Computed values

compound; symmetry; system; functional; remark; result
Pd4Au4Bi; -; (100) film, about 9 Å thick (on the ordered crystal's own axes), with Li for the outermost Au; DFT (PBEsol); -; D(E) averaged from about 0.2 eV below to about 0.2 eV above E_F 0.487 states/eV per atom
Rh2NiAl; Fm-3m, no. 225; -; DFT (PBEsol); -; "D(E) averaged from about 0.2 eV below to about 0.2 eV above E_F 1.074 states/eV per atom; average Fermi velocity 2.235 10⁵ m/s; spin polarization near E_F -49.65 %; Hill shear modulus 68.45 GPa; aggregate Young's modulus Y (VRH) 186.3 GPa; elastic constant C11 251.0 GPa"
Ag3Sn4(001) surface; C2/m, no. 12; 5.5 Å film; HSE12s; -; D(E) averaged from about 0.2 eV below to about 0.2 eV above E_F 0.468 states/eV per atom
Ta5Mo4Pt; P4/mmm, no. 123; -; HISS; -; D(E) averaged from about 0.2 eV below to about 0.2 eV above E_F 0.423 states/eV per atom
YbPb3; -; (111) film, about 8 Å thick, with Sn for the outermost Pb; DFT-LDA; -; D(E) averaged from about 0.2 eV below to about 0.2 eV above E_F 0.574 states/eV per atom
Sc3AgIn2; P4/mmm; (110) surface, 7.1 Å film; DFT-LDA; doubtful; D(E) averaged from about 0.2 eV below to about 0.2 eV above E_F 0.998 states/eV per atom
GdSi; -; (010) film, about 8 Å thick, with La for the outermost Gd; r2SCAN meta-GGA; -; "D(E) averaged from about 0.2 eV below to about 0.2 eV above E_F 0.406 states/eV per atom; spin polarization near E_F 10.82 %; highest spin magnetic moment among all atomic sites 7.366 μ_B"
Pt6Ni5P; Immm; (001) surface, 17.2 Å film; DFT (PBEsol); -; "D(E) averaged from about 0.2 eV below to about 0.2 eV above E_F 1.317 states/eV per atom; spin polarization near E_F -45.07 %; highest spin magnetic moment among all atomic sites 0.732 μ_B"
MnAu2Sn6; Immm; -; optB86b-vdW; -; "D(E) averaged from about 0.2 eV below to about 0.2 eV above E_F 0.556 states/eV per atom; spin polarization near E_F -16.05 %; highest spin magnetic moment among all atomic sites 2.716 μ_B"
Au3Cu2; C2/m, no. 12; -; vdW-DF-cx; -; D(E) averaged from about 0.2 eV below to about 0.2 eV above E_F 0.286 states/eV per atom
tetragonal FeSi2(101) surface; -; 7.1 Å film; HSE06 hybrid DFT; -; D(E) averaged from about 0.2 eV below to about 0.2 eV above E_F 0.194 states/eV per atom
Nb3W4Mo4(100) surface; C2/m, no. 12; 14.3 Å film; DFT (PBEsol); -; D(E) averaged from about 0.2 eV below to about 0.2 eV above E_F 0.607 states/eV per atom
ScZrTi2P2(100) surface; I4mm, no. 107; 5.5 Å film; N12; -; D(E) averaged from about 0.2 eV below to about 0.2 eV above E_F 1.382 states/eV per atom
Zr5AlPb2(101) surface; I4/mcm, no. 140; 12.3 Å film; DFT (PBEsol); -; D(E) averaged from about 0.2 eV below to about 0.2 eV above E_F 1.060 states/eV per atom
Co2Pt2Ni3; I4/mmm, no. 139; -; DFT (PBEsol); -; "D(E) averaged from about 0.2 eV below to about 0.2 eV above E_F 1.353 states/eV per atom; spin polarization near E_F -58.88 %; Hill shear modulus 97.21 GPa; aggregate Young's modulus Y (VRH) 257.5 GPa; elastic constant C11 415.6 GPa; elastic constant C12 137.1 GPa"
Y2Rh2Zn(100) surface; C2/c, no. 15; 9.5 Å film; r2SCAN meta-GGA; -; D(E) averaged from about 0.2 eV below to about 0.2 eV above E_F 0.621 states/eV per atom